DFT results

Au4In intermetallic [C2/m], neutral nitrogen in an interstitial position, In-rich case, periodic cell with 30 atoms | DFT-PBEsol | formation energy 2.9 eV
yttrium nickel copper arsenide (Y2Ni4CuAs3) [P-4m2], neutral nickel on the arsenic site (5-fold site), 30-site supercell, all Δμ = 0 relative to the elemental phases | SevenNet-0 (machine-learned potential) | formation energy 2.4 eV
Sn7Ge5Si4 [P1], neutral tin on the germanium site (next to 1 Ge and 3 Sn), 32-site supercell, all Δμ = 0 relative to the elemental phases | PET-MAD-S 1.6+D3(BJ) (machine-learned potential) | formation energy 0.2 eV
CoAl2 [P4/mmm], neutral N interstitial, 24-atom cell, Al-rich | MACE-MPA-0 (machine-learned potential) | formation energy 0.1 eV
indium aluminum antimonide (In3Al2Sb5) [Cm], neutral indium on the antimony site (site 3 of 3), 30-site supercell, all Δμ = 0 relative to the elemental phases | vdW-DF-cx (remark: doubtful: it includes the strain energy of another functional's geometry) | formation energy 1.7 eV
Ta2Sn2S7Se [P3m1], neutral Ta-on-Sn antisite (site 2 of 2), 48-atom cell, from the pure elements | optB88-vdW (remark: doubtful: it includes the strain energy of another functional's geometry) | formation energy -2.0 eV
MgInAl intermetallic [I4mm], neutral indium on the magnesium site, 27-site supercell, all Δμ = 0 relative to the elemental phases | PET-OMAD-S (machine-learned potential) | formation energy 0.2 eV
GaAl5As5Sb [P3m1], neutral As-on-Al antisite (site 1 of 5), 48-atom cell, from the pure elements | DFT-PBEsol | formation energy 2.0 eV
cesium sodium titanium fluoride (Cs2NaTiF6) [Fm-3m], neutral fluorine monovacancy, 30-site supercell, all Δμ = 0 relative to the elemental phases | SevenNet-0 (machine-learned potential) | formation energy 5.7 eV
TaSn2 intermetallic [P3112], neutral tantalum on the tin site, Ta-rich case, periodic cell with 27 atoms | DFT-r2SCAN | formation energy 0.6 eV
scandium gallium aluminum nitride (ScGaAlN3) [Cmc21], neutral nitrogen monovacancy (next to 2 Al and 2 Ga), 24-site supercell, all Δμ = 0 relative to the elemental phases | DFT-HSE06 (remark: doubtful: it includes the strain energy of another functional's geometry) | formation energy 4.6 eV
Cs2SbOF5 [I4mm], neutral F vacancy (3-fold site), 36-atom cell, from the pure elements | DFT (LDA) (remark: doubtful: it includes the strain energy of another functional's geometry) | formation energy 4.1 eV
La2Pd3InSn4 intermetallic [P-4m2], neutral indium self-interstitial, 30-site supercell, all Δμ = 0 relative to the elemental phases | DFT-PBEsol | formation energy 3.4 eV
tantalum iron boride (TaFeB4) [P6/mmm], neutral tantalum monovacancy, 24-site supercell, all Δμ = 0 relative to the elemental phases | PET-OMat-S (machine-learned potential) | formation energy 2.6 eV
AlGa2BAs4 [R3m], neutral boron monovacancy, 72-site supercell, all Δμ = 0 relative to the elemental phases | DFT-r2SCAN (remark: doubtful) | formation energy 0.5 eV
SnGeSi2Se8 [C2], neutral tin monovacancy, 48-site supercell, all Δμ = 0 relative to the elemental phases | DFT-r2SCAN | formation energy 4.0 eV
palladium gold antimonide (Pd12Au3Sb) [P4/mmm], neutral gold monovacancy (site 1 of 2), 32-site supercell, all Δμ = 0 relative to the elemental phases | DFT-r2SCAN | formation energy 1.7 eV
zirconium titanium selenide (ZrTi3Se8), neutral titanium monovacancy in a sheet, 36-site supercell, all Δμ = 0 relative to the elemental phases | DFT-r2SCAN (remark: doubtful) | formation energy 6.4 eV
Rb2LiRhH6 [P-3m1], neutral Li vacancy, 60-atom cell, from the pure elements | r2SCAN+rVV10 | formation energy 3.7 eV
TlGeSbBr6 [P312], neutral lithium in an interstitial position, 27-site supercell, all Δμ = 0 relative to the elemental phases | DFT (LDA) (remark: doubtful) | formation energy -1.2 eV
chromium gallium titanium selenide (Cr3GaTiSe8) [R3m], neutral gallium self-interstitial, 26-site supercell, all Δμ = 0 relative to the elemental phases | PET-OMat-S (machine-learned potential) | formation energy 0.9 eV
indium gallium aluminum nitride (InGaAl2N4) [Pm], neutral aluminum monovacancy (site 3 of 4), 32-site supercell, all Δμ = 0 relative to the elemental phases | DFT-r2SCAN (remark: doubtful: the cell, or its vacuum, may be too small for this result) | formation energy 9.0 eV
Sn3HfS7Se [Cm], neutral selenium on the tin site (next to 5 S and 1 Se), 24-site supercell, all Δμ = 0 relative to the elemental phases | rVV10 | formation energy 1.9 eV
rubidium potassium thallium iodide (Rb2KTlI4) [P2/m], neutral thallium monovacancy, 32-site supercell, all Δμ = 0 relative to the elemental phases | PET-OMat-S+D3(BJ) (machine-learned potential) | formation energy 1.5 eV